Calculated properties

formula, system, method, remark, result
polar Pca2₁ Hf₀.₅Zr₀.₅O₂ with cation-site fractions of 6.25% Ge and 6.25% Ti, "unstressed, one Hf₁₄Zr₁₄Ge₂Ti₂O₆₄ special quasi-random structure, single-domain, long axis labelled 1, positive 3 along the polarization relative to the fluorite parent phase", r2SCAN+rVV10, not checked against measurements; functionals disagree widely, "d33,f (clamped film, along c) -6.02 pm/V"
La-doped wurtzite GaN with La on 33.3% of cation sites, "(0001)-oriented film at 0% biaxial strain, single Ga₃₂La₁₆N₄₈ special quasirandom structure, monodomain", DFT (r2SCAN), the same calculation in r2SCAN+rVV10 missed its lab check, "substrate-clamped piezoelectric constant d33,f in the out-of-plane direction 4.57 pm/V"
wurtzite AlN with La on 16.7% of the cation sites, "(0001) film at -3% biaxial strain, one quasi-random Al40La8N48 cell, single domain", DFT (r2SCAN), the same calculation in r2SCAN+rVV10 missed its lab check, "substrate-clamped piezoelectric constant d33,f in the out-of-plane direction 1.98 pm/V"
polar Pca2₁ ZrO₂ with cation-site fractions of 6.25% Al and 3.12% W, "unstressed, one Zr₂₉Al₂WO₆₄ special quasi-random structure, single-domain, long axis labelled 1, positive 3 along the polarization relative to the fluorite parent phase", DFT (r2SCAN), not checked against measurements, "d33,f (clamped film, along c) -5.97 pm/V"
"polar orthorhombic (Pca21) ZrO2 with Ge on 12.5% of the cation sites, with the dopants clustered on neighbouring sites", "stress-free, Zr28Ge4O64 cell, single domain, axis 1 the long one and 3 along the polarization as counted from fluorite", DFT-PBEsol, not checked against measurements, "d33,f (clamped film, along c) -5.18 pm/V"
wurtzite AlN with Y on 16.7% of the cation sites, "(0001) film at 0% biaxial strain, one quasi-random Al40Y8N48 cell, single domain", DFT (r2SCAN), the same calculation in r2SCAN+rVV10 missed its lab check, "substrate-clamped piezoelectric constant d33,f in the out-of-plane direction 5.98 pm/V"
polar o-HfO₂ with 12.5% of the cations replaced by Al and 3.12% of the O sites left vacant as compensation, "unstressed, one Hf₂₈Al₄O₆₂ special quasi-random structure, single-domain, long axis labelled 1, positive 3 along the polarization relative to the fluorite parent phase", hybrid DFT (HSE06), not checked against measurements; a more distorted form of the stress-free polar phase is lower, "d33,f (clamped film, along c) -6.95 pm/V"
polar o-Hf₀.₅Zr₀.₅O₂ with 6.25% of the cations replaced by La and 1.56% of the O sites left vacant as compensation, "single-domain (001) epitaxial film at +1% in-plane biaxial strain, single Hf₁₅Zr₁₅La₂O₆₃ SQS, 1 ∥ long axis, 3 ∥ polarization defined relative to the fluorite phase", DFT (LDA), not checked against measurements, "substrate-clamped piezoelectric constant d33,f in the out-of-plane direction -5.55 pm/V"
wurtzite GaN with 16.7% Zn and 16.7% Zr on the cation sublattice, "(0001)-oriented film at 0% biaxial strain, single Ga₃₂Zn₈Zr₈N₄₈ special quasirandom structure, monodomain", DFT (LDA), the same calculation in r2SCAN+rVV10 missed its lab check, "substrate-clamped piezoelectric constant d33,f in the out-of-plane direction 7.27 pm/V"
"silicon-doped ZrO₂ in the polar Pca2_1 phase, Si on 6.25% of cation sites", "single-domain (111) epitaxial film at +1% in-plane biaxial strain, single Zr₃₀Si₂O₆₄ SQS, 1 ∥ long axis, 3 ∥ polarization defined relative to the fluorite phase", DFT-PBEsol, not checked against measurements, "substrate-clamped piezoelectric constant d33,f in the out-of-plane direction 0.84 pm/V"
wurtzite AlN with 16.7% Mg and 16.7% Ti on the cation sublattice, "(0001)-oriented film at +2% biaxial strain, single Al₃₂Mg₈Ti₈N₄₈ special quasirandom structure, monodomain", r2SCAN+rVV10, this method missed its lab check, "substrate-clamped piezoelectric constant d33,f in the out-of-plane direction 13.65 pm/V"
ZrO₂ (Pca2₁), "single-domain (101) epitaxial film at +2% in-plane biaxial strain, 1 ∥ long axis, 3 ∥ polarization defined relative to the fluorite phase", DFT (r2SCAN), not checked against measurements, "substrate-clamped piezoelectric constant d33,f in the out-of-plane direction -3.15 pm/V"
polar o-Hf₀.₅Zr₀.₅O₂ with 6.25% of the cations replaced by Gd and 1.56% of the O sites left vacant as compensation, "single-domain (001) epitaxial film at +1% in-plane biaxial strain, single Hf₁₅Zr₁₅Gd₂O₆₃ SQS, 1 ∥ long axis, 3 ∥ polarization defined relative to the fluorite phase", DFT (r2SCAN), not checked against measurements, "substrate-clamped piezoelectric constant d33,f in the out-of-plane direction -4.59 pm/V"
polar Pca2₁ HfO₂ with cation-site fractions of 12.5% Al and 12.5% Nb, "unstressed, one Hf₂₄Al₄Nb₄O₆₄ special quasi-random structure, single-domain, long axis labelled 1, positive 3 along the polarization relative to the fluorite parent phase", r2SCAN+rVV10, not checked against measurements, "d33,f (clamped film, along c) -6.58 pm/V"
polar orthorhombic (Pca21) HfO2 with N on 3.12% of the anion sites and compensating vacancies on 1.56% of the O sites, "(001) film at +2% biaxial strain, Hf32O61N2 cell, single domain, axis 1 the long one and 3 along the polarization as counted from fluorite", r2SCAN+rVV10, not checked against measurements, "substrate-clamped piezoelectric constant d33,f in the out-of-plane direction -4.46 pm/V"
polar o-Hf₀.₅Zr₀.₅O₂ with 6.25% of the cations replaced by Lu and 1.56% of the O sites left vacant as compensation, "single-domain (111) epitaxial film at 0% in-plane biaxial strain, single Hf₁₅Zr₁₅Lu₂O₆₃ SQS, 1 ∥ long axis, 3 ∥ polarization defined relative to the fluorite phase", DFT (r2SCAN), not checked against measurements, "substrate-clamped piezoelectric constant d33,f in the out-of-plane direction -1.83 pm/V"
polar o-Hf₀.₅Zr₀.₅O₂ with 3.12% of the cations replaced by Mg and 1.56% of the O sites left vacant as compensation, "single-domain (111) epitaxial film at +1% in-plane biaxial strain, single Zr₁₆Hf₁₅MgO₆₃ SQS, 1 ∥ long axis, 3 ∥ polarization defined relative to the fluorite phase", DFT (LDA), not checked against measurements, "substrate-clamped piezoelectric constant d33,f in the out-of-plane direction -0.27 pm/V"
polar o-Hf₀.₅Zr₀.₅O₂ with 3.12% of the cations replaced by Sr and 1.56% of the O sites left vacant as compensation, "single-domain (001) epitaxial film at +1% in-plane biaxial strain, single Zr₁₆Hf₁₅SrO₆₃ SQS, 1 ∥ long axis, 3 ∥ polarization defined relative to the fluorite phase", DFT-PBEsol, not checked against measurements, "substrate-clamped piezoelectric constant d33,f in the out-of-plane direction -4.87 pm/V"
wurtzite Al0.67Sc0.33N with Y on 16.7% of the cation sites, "(0001) film at -2% biaxial strain, one quasi-random Al24Sc16Y8N48 cell, single domain", DFT (r2SCAN), the same calculation in r2SCAN+rVV10 missed its lab check, "substrate-clamped piezoelectric constant d33,f in the out-of-plane direction 10.95 pm/V"
Lu-doped wurtzite AlN with Lu on 8.33% of cation sites, "(0001)-oriented film at +2% biaxial strain, single Al₄₄Lu₄N₄₈ special quasirandom structure, monodomain", DFT (LDA), the same calculation in r2SCAN+rVV10 missed its lab check, "substrate-clamped piezoelectric constant d33,f in the out-of-plane direction 8.92 pm/V"
Sc-doped wurtzite AlN with Sc on 8.33% of cation sites, "(0001)-oriented film at 0% biaxial strain, single Al₄₄Sc₄N₄₈ special quasirandom structure, monodomain", DFT (LDA), not checked against measurements, "substrate-clamped piezoelectric constant d33,f in the out-of-plane direction 6.05 pm/V"
polar orthorhombic (Pca21) HfO2 with Er on 6.25% of the cation sites and compensating vacancies on 1.56% of the O sites, "(111) film at +2% biaxial strain, one quasi-random Hf30Er2O63 cell, single domain, axis 1 the long one and 3 along the polarization as counted from fluorite", DFT (LDA), not checked against measurements, "substrate-clamped piezoelectric constant d33,f in the out-of-plane direction 0.76 pm/V"
polar o-HfO₂ with 12.5% of the cations replaced by La and 3.12% of the O sites left vacant as compensation, "single-domain (111) epitaxial film at 0% in-plane biaxial strain, single Hf₂₈La₄O₆₂ SQS, 1 ∥ long axis, 3 ∥ polarization defined relative to the fluorite phase", DFT-PBEsol, not checked against measurements, "substrate-clamped piezoelectric constant d33,f in the out-of-plane direction -0.89 pm/V"
"Hf₀.₅Zr₀.₅O₂ (polar orthorhombic, Pca2_1) co-doped with Al on 12.5% and Si on 6.25% of cation sites, with charge-compensating vacancies on 3.12% of the O sublattice", "unstressed, one Hf₁₃Zr₁₃Al₄Si₂O₆₂ special quasi-random structure, single-domain, long axis labelled 1, positive 3 along the polarization relative to the fluorite parent phase", DFT-PBEsol, not checked against measurements; functionals disagree widely, "d33,f (clamped film, along c) -6.44 pm/V"